First-principles data

We ran HSE on HfAgRbTe3 (No. 11) and found that its computed band gap E_g is 0.74 eV.

We ran r2SCAN+D4 on ZrTe2Br5 (No. 12) and found that its calculated density is 4.42 g/cm3 and its formation energy ΔE_cp relative to the most competing phases is 1 meV per atom.

We ran isotropic Eliashberg theory in PBEsol on molybdenum monophosphide (No. 187) and found that its superconducting critical temperature T_c from the isotropic Eliashberg equations is 0.0 K.

We ran r2SCAN+rVV10 on YAgTe2 (P-3m1) and found that its enthalpy of formation is -1.07 eV/atom.

We ran r²SCAN on La2MgO4 (P42/ncm) and found that its computed direct gap E_g^dir is 3.64 eV.

We ran r²SCAN on dizinc stannate (No. 55) and found that its atomic volume is 11.5 Å³ per atom.

When rubidium disilicate (No. 15) is calculated with r2SCAN+rVV10, the enthalpy of formation is -2.76 eV/atom. As measured, Rb2Si2O5 (phase not stated) has a formation enthalpy of -587.5 kcal/mol (298 K).

When PbTlMgNa (No. 216) is calculated with r²SCAN, the calculated density is 7.50 g/cm3, the formation energy ΔE_cp relative to the most competing phases is 4 meV per atom, the atomisation energy per atom is 2.10 eV/atom and the electronic DOS g(E_F) is 0.12 per eV per atom.